Simulation summary

Formula, Symmetry, System, Method, Remark, Net p spin on the atom (in its PAW sphere) [electrons]
ferroelectric orthorhombic hafnium dioxide, -, "tantalum on the hafnium site complexed with carbon on the oxygen site, charge 0, spin 1/2, on the O site with 3 Hf at a mean 2.10 Å, about C1 symmetry, nucleus: O with 3 Hf at 2.03 to 2.13 Å, 2.91 Å from the atom with the most spin", DFT-HSE06, this charge is never the stable one; the electron may be partly the host's own, 0.013
wurtzite aluminium nitride, -, "germanium on the aluminum site complexed with germanium on the aluminum site, charge -1, spin 1/2, about Cs symmetry, nucleus: N with 3 Al at 1.81 to 1.93 Å and 1 Ge at 1.88 Å, 1.88 Å from the atom with the most spin", DFT-HSE06, this charge is never the stable one, 0.069
θ-aluminium oxide, -, "missing aluminum atom complexed with gallium on the aluminum site, charge -2, spin 1/2, on the Al site with 4 O at a mean 1.77 Å and the Al site with 4 O at a mean 1.77 Å, about C1 symmetry, nucleus: O with 2 Al at 1.89 to 1.90 Å, with the most spin", DFT-HSE06, -, 0.712
quartz (silicon dioxide), P3221, "interstitial lithium complexed with magnesium on the silicon site, charge +1, spin 1, about C2 symmetry, nucleus: O with 2 Si at 1.59 to 1.64 Å, 2.52 Å from the atom with the most spin, mean of 2 alike", DFT-HSE06, the ground state is unsure, 0.047
argutite (germanium oxide), -, "yttrium on the germanium site, charge +1, spin 1, about C2v symmetry, nucleus: O with 3 Ge at 1.88 to 1.92 Å, 2.59 Å from the atom with the most spin, mean of 4 alike", DFT-HSE06, -, 0.036
monoclinic zirconium oxide, P21/c, "titanium on the zirconium site complexed with magnesium on the zirconium site, charge -1, spin 1/2, about C1 symmetry, nucleus: O with 2 Zr at 2.01 to 2.04 Å and 1 Mg at 2.10 Å, 2.71 Å from the atom with the most spin", DFT-HSE06, this charge is never the stable one, 0.034
beta-Ga2O3, C2/m, "Li on Ga's site next to S on O's site, charge -1, spin 1/2, on the Ga site with 4 O at a mean 1.84 Å and the O site with 3 Ga at a mean 1.91 Å, about Cs symmetry, nucleus: O with 4 Ga at 1.87 to 2.09 Å, 3.03 Å from the atom with the most spin, mean of 2 alike", DFT-HSE06, this charge is never the stable one, 0.018
B1 magnesia, -, "sodium on the magnesium site complexed with nitrogen on the oxygen site, charge 0, spin 1, about C2v symmetry, nucleus: O with 6 Mg at 2.09 to 2.13 Å, 2.92 Å from the atom with the most spin, mean of 4 alike", DFT-HSE06, -, 0.030
boron nitride, F-43m, "missing boron atom complexed with oxygen on the nitrogen site, charge 0, spin 1, about C3v symmetry, nucleus: N with 4 B at 1.56 to 1.58 Å, 2.46 Å from the atom with the most spin, mean of 6 alike", DFT-HSE06, -, 0.027